First-principles data

formula, space group, system, method, density of states within about 0.2 eV of the Fermi level [states/eV per atom]
tetragonal hafnium nitride Hf5N4, I4/m, "(101)-oriented surface, 11.5 Å thin film", PBEsol, 0.459
tetragonal intermetallic NiCuZnAl, P4mm, "(110)-oriented surface, 4.1 Å thin film", HSE06, 0.456